DFT results

formula & space group & case & method & remark & result \\
\hline
(10-10) Ga6SbAs5 surface & P31m & 6.1 Å film & r2SCAN & - & ionisation energy 5.41 eV \\
Zn5S2SeTe2 & Cm & - & r2SCAN+rVV10 & - & V/N 23.2 Å^3/atom \\
vanadium cobalt nickel silicide V2CoNi2Si4 & I4mm & (100) surface, 3.8 Å film & PBEsol & - & theoretical bandgap 0.00 eV \\
ZrNi2Si2 & I4/mmm & Zn substituting for Si, 1 in 10 & MS-B86bl & doubtful: it includes the strain energy of another functional's geometry & substitution energy 1.60 eV \\
AgAl5 intermetallic & P3m1 & Ge substituting for Al (site 6 of 10), 1 in 40 & PBEsol & - & substitution energy 0.30 eV \\
Co2AlSi & Fm-3m & - & r2SCAN & - & Debye temperature ΘD from the average sound velocity 645.0 K \\
Sn3CSi12 & Fmm2 & - & PET-MAD-S 1.6 (machine-learned potential) & - & V/N 20.8 Å^3/atom \\
sodium thallium bromide NaTl3Br4 & Cmmm & neutral vacant Tl site (site 1 of 2), 32-atom cell, from the pure elements & HSE06 & doubtful: it includes the strain energy of another functional's geometry & ΔEf 1.98 eV \\